{"compound": "monoclinic hafnium(IV) oxide", "system": "O vacancy defect complexed with an In atom occupying a Hf lattice site (Vac_O–In_Hf), at the O site with 3 Hf neighbors (average distance 2.08 Å), spin moment 0 μB in the +1 charge state and 1 μB in the 0 charge state", "method": "DD-r²SCAN", "remark": "one charge is never the lowest (negative U); such barriers missed their lab check, and real ones can be far lower", "classical electron capture barrier at charge +1 from the configuration coordinate diagram [eV]": 0.20, "Marcus barrier for electron capture in charge state +1 [eV]": 0.14}